When a neutral Co vacancy in GdCo2Ge2 (space group I4/mmm) (30-atom cell, from the pure elements) is calculated with DFT (PBEsol), the formation energy is 0.99 eV.
When the (10-10) facet of rhombohedral LiSnS2 (space group R-3m) (slab thickness = 8.7 Å) is calculated with DFT (PBEsol), the surface energy is 0.46 J/m².
When Na2Li2ZrSO3 (space group Cm) is calculated with hybrid DFT (HSE06), the density is 3.167 g/cm³, the mean distance to the nearest neighbour is 2.088 Å, the lattice constant a is 11.28 Å, the lattice constant b is 3.319 Å, the lattice constant c is 8.092 Å and the β of the conventional cell is 126.9 °.
When orthorhombic HfMoS2TeSe (space group Imm2) is calculated with MS1 (remark: doubtful: it includes the strain energy of another functional's geometry), the formation energy is -0.81 eV per atom.
When wurtsalt ZnZrN2 (space group P3m1) is calculated with hybrid DFT (HSE06), the calculated widest gap near the Fermi level is 3.260 eV and the calculated gap between filled and empty levels is 3.260 eV.
We ran r2SCAN+D3(BJ) on a neutral Ga vacancy (site 1 of 3) in Ga7P6As (space group R3) (28-atom cell) (remark: doubtful: the moment doesn't fit the electron count, so bands are partly filled on this k-mesh) and found that its net spin moment of the cell is 2.778 μB and its largest spin moment on one atom is 0.341 μB.
When a neutral Ni-site vacancy (V(Ni)) in orthorhombic Ta2Rh5Ni (space group Pbam) (simulation box of 32 atoms) is calculated with hybrid DFT (HSE06), the density of states within about 0.4 eV of the Fermi level is 0.460 states/eV per atom.
We ran DFT (r2SCAN) on monoclinic TiCl3 (space group C2/c) and found that its largest spin moment on one atom is 0.826 μB.
When orthorhombic BaSr2LaRuZnO8 (space group Amm2) is calculated with DFT (r2SCAN), the hole mass (harmonic mean over directions) is 3.457 m_e and the largest spin moment on one atom is 2.005 μB.
When orthorhombic CuAg3Mo2Te8 (space group F222) is calculated with r2SCAN+rVV10, the energy of mixing from Cu2MoTe4 and Ag2MoTe4 in the P-42m structure is 0.015 meV/atom.
When neutral antisite Sb on the Zr sublattice (Sb(Zr)) (17-fold site) in hexagonal Zr5Sb3P (space group P6_3/mcm) (simulation box of 36 atoms) is calculated with DFT (r2SCAN), the density of states within about 0.4 eV of the Fermi level is 0.527 states/eV per atom.
When Te at the P position (Te(P)) in orthorhombic SrAuP (space group Pmmm) (doped with 12.5% tellurium) is calculated with MS-PBEl, the density of states within about 0.4 eV of the Fermi level is 0.213 states/eV per atom.
When Se at the Ag position (Se(Ag)) (5-fold site) in tetragonal Ag6SiSO8 (space group I4_1/amd) (1 out of 12) is calculated with DFT (r2SCAN), the substitution energy is 0.76 eV.
When a sheet of monoclinic TaMoSe4 (space group Pm) (1L nanosheet) is calculated with DFT (LDA) (remark: doubtful: it includes the strain energy of another functional's geometry), the formation energy is -0.67 eV per atom.
We ran vdW-DF-cx on neutral antisite Hf on the Ru sublattice (Hf(Ru)) in cubic HfRu3C (space group Pm-3m) (pure-element reservoirs, 40-atom supercell) (remark: doubtful: it includes the strain energy of another functional's geometry) and found that its formation energy is 1.05 eV.
We ran r2SCAN+SOC on the (100) facet of triclinic Ag3Zn4Al4 (space group P-1) (slab thickness = 14.1 Å) (remark: doubtful: it includes the strain energy of another functional's geometry) and found that its surface energy is 1.06 J/m².
We ran hybrid DFT (HSE06) on neutral antisite Pt on the Hf sublattice (Pt(Hf)) (next to 1 S and 5 Se) in a sheet of Hf2Pt3S7Se3 (simulation box of 30 atoms) (remark: doubtful) and found that its ionization potential is 6.18 eV.
When a neutral vanadium-site vacancy (v(V)) in rhombohedral Nb2VN3 (space group R32) (simulation box of 24 atoms) is calculated with DFT (r2SCAN), the mean outward shift of the defect site's first shell of neighbours is 0.131 Å and the largest shift of a host atom is 0.132 Å.
When the (100) facet of tetragonal CaPd4In2 (space group P4_2/mnm) (slab thickness = 7.8 Å) is calculated with optB88-vdW (remark: doubtful: it includes the strain energy of another functional's geometry), the surface energy is 1.23 J/m².
We ran r2SCAN+D3(BJ) on a neutral Zn-site vacancy (V(Zn)) (site 3 of 3) in monoclinic CaAg2Zn9 (space group C2/m) (simulation box of 36 atoms) (remark: doubtful: a label or description may not fit the structure that was computed) and found that its density of states within about 0.4 eV of the Fermi level is 0.245 states/eV per atom.
We ran PBEsol+D3(BJ) on rhombohedral Ga2B5P6Sb (space group R3m) and found that its calculated gap between filled and empty levels is 0.000 eV.
When Hf at the Ta position (Hf(Ta)) (10-fold site) in tetragonal Ta3S2 (space group I4/mmm) (1 out of 15) is calculated with HSE12s, the density of states within about 0.4 eV of the Fermi level is 0.401 states/eV per atom.
We ran SCAN+rVV10 on the (100) facet of tetragonal MgAgCu2 (space group I4/mmm) (slab thickness = 5.8 Å) (remark: doubtful: the k-mesh, or the interpolation on it, may be too coarse) and found that its work function is 4.19 eV.
When monoclinic BaCa3Sn2Sb4 (space group C2) is calculated with DFT (PBEsol), the mean distance from Ba to its 8 nearest neighbours is 3.468 Å and the mean distance from Ca to its 8 nearest neighbours is 3.358 Å.